{"compound": "gaseous Fe(CO)(NO)", "system": "name: carbonyl(nitrosyl)iron", "method": "ωB97X-D3(BJ)", "Hirshfeld charge on the Fe atom [e]": 0.28, "Hirshfeld charge on the carbonyl ligand [e]": -0.04, "Hirshfeld charge on the nitrosyl ligand [e]": -0.24, "Hirshfeld spin population on the Fe atom": 2.54, "Hirshfeld spin population on the carbonyl ligand": -0.14, "Hirshfeld spin population on the nitrosyl ligand": -1.40}
{"compound": "nitrogen substituting for oxygen in amorphous indium zinc oxide with In:Zn = 1:1", "system": "where the host O atom was bonded to Zn at 1.93, 1.95 and 2.18 Å and to In at 2.05 Å", "method": "DFT-HSE06", "remark": "a learned potential made the glass; not checked against measurements, and a related check on crystals missed; a single hole may be bound too weakly; one site in one model", "transition level below conduction band (+1/0) [eV]": 0.32, "transition level below conduction band (0/-1) [eV]": 0.47, "transition level above valence band (+1/0) [eV]": 1.68, "transition level above valence band (0/-1) [eV]": 1.53}
{"compound": "CH3CHO adsorbed on the Ni/Si-terminated NiSi(111) surface", "method": "rev-vdW-DF2", "shortest bond from adsorbate C to surface Si [Å]": 1.96, "shortest bond from adsorbate O to surface Si [Å]": 1.69, "longest C-H bond length within the adsorbate [Å]": 1.11, "C-C bond length within the adsorbate [Å]": 1.52, "C-O bond length within the adsorbate [Å]": 1.43}
{"compound": "amorphous Si3N4 with 4.3 NH2 and 4.3 NH per nm²", "system": "surface N atom (bonded to H and Si, and to C of the adsorbate; donating an H bond to N; 0.6 Å below the adsorbate-free surface's top heavy atom) beside reacted hexafluorobutadiene (split into C4F5 (on N) and F (on Si)), coverage 0.86 per nm²", "method": "PBEsol ΔSCF on r2SCAN+rVV10 geometries", "remark": "its lab check passed, but had no case like this; one small patch, and a learned potential made the glass; the surface is metastable, as it has a lower form; other products may be lower", "core-level N 1s binding energy (from the vacuum level of the adsorbate-free surface, calibrated to one measured line) [eV]": 402.69, "core-level N 1s binding-energy shift (relative to the substrate's own line) [eV]": 1.52}
{"compound": "HCl-adsorbed hydroxylated hexagonal La2O3(0001) (0.8 HCl nm⁻², rearranged OH termination)", "system": "reaction HCl(g) → HCl(surface, split or whole), cell area 1.20 nm²", "method": "HSE06//r2SCAN+rVV10", "remark": "not checked against measurements", "mean reaction energy (from zero up to this coverage) [eV]": -2.30}
{"compound": "Hf dopant on the Al sublattice at the (21-30)-plane 180° domain wall in wurtzite AlN", "system": "IDB* wall with kinks 2½ cells apart that move as it steps, under +2% biaxial strain transverse to the polar axis, one defect of charge +1 per 82 Å² of wall", "method": "r2SCAN+rVV10", "remark": "not checked against measurements", "barrier for the same area of wall without the defect [eV]": 0.835}
{"compound": "Si", "system": "(Al_{Si} + Cr_{i}) complex, charge 0, spin 5/2, about C3v symmetry, nucleus: Si with 4 Si at 2.35 to 2.36 Å, 4.56 Å from the atom with the most spin, mean of 3 alike", "method": "PBEsol on HSE06 geometries", "remark": "the isotropic part lacks core polarization", "isotropic ²⁹Si hyperfine coupling a [MHz]": -4.04, "axial ²⁹Si hyperfine coupling b (A∥ = a + 2b) [MHz]": -0.15}
{"compound": "hexafluorobutadiene adsorbed on bare Ru(0001)", "system": "coverage 0.99 per nm², intact", "method": "r2SCAN+rVV10", "deformation energy of the surface [eV]": 0.25, "deformation energy of the adsorbate [eV]": 4.86, "interaction energy of the deformed adsorbate and surface [eV]": -8.20, "nonlocal dispersion term of the adsorption energy [eV]": -0.75}
{"compound": "gas-phase dissociative electron attachment e⁻ + GaH2(OEt) → GaH2⁻ + OEt", "method": "B2GP-PLYP-D3(BJ)//ωB97X-D3(BJ)", "remark": "not checked against measurements; a structure keeps a stray imaginary mode", "thermochemical threshold energy at 0 K [eV]": 3.01}
{"compound": "Ir", "space_group": "Fm-3m", "system": "Cu_Ir + C_i defect complex, 108-site cell, d_pair = 4.33 Å, 1 host neighbor in common, CN(C–Ir) = 6", "method": "DFT-r2SCAN", "remark": "not checked against measurements", "binding energy (positive if they attract) [eV]": 0.063}
{"compound": "gaseous BCl(NMe2)", "system": "name: chloro(dimethylamido)boron", "method": "B2GP-PLYP-D3(BJ)//ωB97X-D3(BJ)", "remark": "not checked against measurements", "vertical ionization energy [eV]": 7.83, "adiabatic ionization energy [eV]": 6.35, "vertical electron affinity [eV]": 0.02, "adiabatic electron affinity [eV]": 0.44, "anion vertical detachment energy [eV]": 1.02}
{"compound": "COOH_ads → CO2_ads + H_ads on silicon-terminated NbSi2(10-12)", "method": "rev-vdW-DF2", "remark": "this method missed its lab check", "activation barrier from the adsorbed reactant [eV]": 0.78}